First-principles data

monoclinic ordered In0.1Ga0.5Al0.4Sb (space group #6) was studied in HSE06 (remark: doubtful: it includes the strain energy of another functional's geometry), where its energy of mixing from Ga3Al2Sb5 and In3Al2Sb5 in the Cm structure equals 3.906 meV/atom.